Computed values

Calculations on cubic Na₂PdH₆ (#225) (ε_[001] = +2%, uniaxial) with r2SCAN yield a min. optical phonon freq. at Γ (imag. as negative) of 136.8 cm-1, an orientationally averaged electronic relative permittivity ε_r,∞ of 3.281, an isotropically averaged refractive index n(λ → ∞) of 1.811 and a linear birefringence (e-ray index minus o-ray index) of -0.002.
Calculations on tetragonal Ta₂W₂Ir (#139) with LDA (VWN) yield a density of states N(E) averaged over approximately E_F ± 0.2 eV of 0.769 states/eV per atom.
With r2SCAN, we obtain for trigonal CaMg₂P₂O₈ (#147) a calculated smallest direct gap of 5.678 eV.
With r2SCAN, we obtain for orthorhombic Cd₄SeTe₃ (#65) (with the lattice vectors of Ca₄SeTe₃) a density of states N(E) averaged over approximately E_F ± 0.2 eV of 0.483 states/eV per atom.